ωB97M-V/C-PCM//B3LYP-D4 run on water attack on the SiN_x model cluster Si(NH2)3-NHSi(OH)3 in the aqueous phase with rupture of the Si–N bond, in neat water with 3 additional explicit waters, associative route (remark: this method missed its lab check; the change with temperature is unreliable; probably overstates the barrier, as another protonated group would leave first; ωB97M-V's Si-N barriers are far below those from measured etch rates) finished: log10 of the Eyring rate constant per bond (s⁻¹) in pure water at 80 °C = 3.6, log10 of the Eyring rate constant per bond (s⁻¹) in pure water at 160 °C = 4.1
LC-ωPBE-D3(BJ)/SMD//B3LYP-D4 run on aqueous cleavage of the Ge-O bond of Ge(GeH3)3-OH (a cluster model of germanium) by HF with H3O⁺, 3 more waters included explicitly, 1 mol dm⁻³ etchant with its components already associated, proceeds associatively (remark: this method missed its lab check; the change with temperature is unreliable) finished: log10(k_Eyring/s⁻¹) per bond at 80 °C with 1 mol/L pre-associated etchant = 9.1
ωB97M-V/C-PCM//B3LYP-D4 run on aqueous cleavage of the Si-O bond of Si(CH3)3-OSiH3 (a cluster model of a low-k organosilicate) by water (helped by F⁻), reactants plus 3 explicit H2O, etchant conc. 1 M, direct non-adduct route (remark: this method missed its lab check; the change with temperature is unreliable) finished: base-10 logarithm of the per-bond Eyring rate in s⁻¹ at 80 °C and an etchant concentration of 1 mol L⁻¹ = -5.4
r²SCAN-D4/SMD//B3LYP-D4 run on Ge-H scission by H2O (aq., GeH(SiH3)(OH)-H cluster for SiGe), +3 explicit H2O, pure H2O, direct, no adduct (remark: this method missed its lab check; the change with temperature is unreliable; ωB97M-V's barriers for Ge and SiGe are far above those from measured etch rates) finished: log10 of the Eyring rate constant per bond (s⁻¹) in pure water at 80 °C = -8.4, log10 of the Eyring rate constant per bond (s⁻¹) in pure water at 160 °C = -5.9
r²SCAN-D4/SMD//B3LYP-D4 run on aqueous cleavage of the Si-As bond of Si(OH)3-AsH2 (a cluster model of arsenic-doped silicon) by HF2⁻, 3 extra explicit H2O, [etchant] = 1 M, associative pathway (remark: this method missed its lab check; the change with temperature is unreliable) finished: base-10 logarithm of the per-bond Eyring rate in s⁻¹ at 80 °C and an etchant concentration of 1 mol L⁻¹ = 2.7
r²SCAN-D4/SMD//B3LYP-D4 run on H3O⁺-assisted Si–C bond cleavage by HF in the low-k organosilicate cluster model SiF3-CH3 in aqueous solution, 3 more waters included explicitly, 1 mol dm⁻³ etchant with its components already associated, proceeds associatively (remark: this method missed its lab check; the change with temperature is unreliable) finished: log10(k_Eyring/s⁻¹) per bond at 80 °C with 1 mol/L pre-associated etchant = -9.2
PBE0-D3(BJ)/SMD//B3LYP-D4 run on cleavage of the Al–O bond of the aluminum silicate cluster model Al(OH)2(H2O)-OSi(OH)3 by H2PO4⁻ in water, 3 extra explicit H2O, [etchant] = 1 M, incoming ligand coordinates to the metal first (remark: this method missed its lab check; the change with temperature is unreliable; the metal has fewer neighbors than in many solids, so may react far more easily than its film; the metal may hold too few waters; ωB97M-V's barriers on metals are below measured ones; forms with a further bridge, which can be much lower, were left out) finished: base-10 logarithm of the per-bond Eyring rate in s⁻¹ at 80 °C and an etchant concentration of 1 mol L⁻¹ = 5.7, base-10 logarithm of the per-bond Eyring rate in s⁻¹ at 160 °C and an etchant concentration of 1 mol L⁻¹ = 7.0
PBE0-D3(BJ)/SMD//B3LYP-D4 run on aqueous oxidation of the Si-Si bond of SiH(SiH3)2-SiH3 (a cluster model of silicon) by peracetic acid with HF, 3 additional explicit water molecules, 1 M preassociated etchant, single-step oxidation (remark: this method missed its lab check; the change with temperature is unreliable) finished: log10(k_Eyring/s⁻¹) per bond at 80 °C with 1 mol/L pre-associated etchant = -4.5
LC-ωPBE-D3(BJ)/SMD//B3LYP-D4 run on Si–C bond scission by water in the low-k SiOCH cluster model SiF3–CH3 under aqueous conditions, in neat water with 2 additional explicit waters, associative route (remark: this method missed its lab check; the change with temperature is unreliable) finished: log10 of the Eyring rate constant per bond (s⁻¹) in pure water at 80 °C = -11.6, log10 of the Eyring rate constant per bond (s⁻¹) in pure water at 160 °C = -8.8
r²SCAN-D4/SMD//B3LYP-D4 run on aqueous cleavage of the In-O bond of In(OH)2(H2O)-OSn(OH)3 (a cluster model of an oxide of In, Ga, Zn or Sn, such as IGZO or ITO) by HF with H3O⁺, 1 M pre-complexed etchant, +3 explicit H2O, new metal-ligand bond forms first (remark: this method missed its lab check; the change with temperature is unreliable; the metal has fewer neighbors than in many solids, so may react far more easily than its film; the metal may hold too few waters; ωB97M-V's barriers on metals are below measured ones; forms with a further bridge, which can be much lower, were left out) finished: log10(k_Eyring/s⁻¹) per bond at 80 °C with 1 mol/L pre-associated etchant = 5.2
LC-ωPBE-D3(BJ)/SMD//B3LYP-D4 run on aqueous cleavage of the Sn-O bond of Sn(CH3)(OH)2-OSn(OH)2CH3 (a cluster model of a tin-oxo resist) by HF with H3O⁺, 1 M pre-complexed etchant, +3 explicit H2O, new metal-ligand bond forms first (remark: this method missed its lab check; the change with temperature is unreliable; the metal has fewer neighbors than in many solids, so may react far more easily than its film; the metal may hold too few waters; ωB97M-V's barriers on metals are below measured ones; forms with a further bridge, which can be much lower, were left out) finished: log10(k_Eyring/s⁻¹) per bond at 80 °C with 1 mol/L pre-associated etchant = 6.3
PBE0-D3(BJ)/SMD//B3LYP-D4 run on cleavage of the Ge–O bond in Ge(OH)3-OH by aqueous HCl, 3 more waters included explicitly, 1 mol dm⁻³ etchant with its components already associated, proceeds associatively (remark: this method missed its lab check; the change with temperature is unreliable) finished: log10(k_Eyring/s⁻¹) per bond at 80 °C with 1 mol/L pre-associated etchant = 7.6
r²SCAN-D4/SMD//B3LYP-D4 run on the aqueous cleavage of the Si-C bond of SiF3-CH3 (a cluster model of a low-k organosilicate) by water (helped by NH3), 3 further explicit waters, etchant at 1 mol/L, associative path (remark: this method missed its lab check; the change with temperature is unreliable) finished: base-10 logarithm of the per-bond Eyring rate in s⁻¹ at 80 °C and an etchant concentration of 1 mol L⁻¹ = -6.6
PBE0-D3(BJ)/SMD//B3LYP-D4 run on Zr–N bond-breaking step in wet etching of surface-oxidized zirconium nitride by aqueous HF with H3O⁺ (ZrF3-NHZr(OH)3 cluster), 1 M pre-complexed etchant, +3 explicit H2O, new metal-ligand bond forms first (remark: this method missed its lab check; the change with temperature is unreliable; the metal has fewer neighbors than in many solids, so may react far more easily than its film; the metal may hold too few waters; ωB97M-V's barriers on metals are below measured ones; forms with a further bridge, which can be much lower, were left out) finished: log10(k_Eyring/s⁻¹) per bond at 80 °C with 1 mol/L pre-associated etchant = 4.1
LC-ωPBE-D3(BJ)/SMD//B3LYP-D4 run on aqueous cleavage of the Si-O bond of Si(OSi(OH)3)2(OH)-OSi(OH)3 (a cluster model of SiO2) by OH⁻, 3 extra explicit H2O, [etchant] = 1 M, associative pathway (remark: this method missed its lab check; the change with temperature is unreliable) finished: base-10 logarithm of the per-bond Eyring rate in s⁻¹ at 80 °C and an etchant concentration of 1 mol L⁻¹ = 2.5
ωB97M-V/C-PCM//B3LYP-D4 run on HF2⁻-mediated Ge–Ge scission of Ge(GeH3)(SiH3)(OH)-GeH3 (a cluster representing SiGe) in aqueous medium, reactants plus 3 explicit H2O, etchant conc. 1 M, direct non-adduct route (remark: this method missed its lab check; the change with temperature is unreliable; ωB97M-V's barriers for Ge and SiGe are far above those from measured etch rates) finished: base-10 logarithm of the per-bond Eyring rate in s⁻¹ at 80 °C and an etchant concentration of 1 mol L⁻¹ = -11.1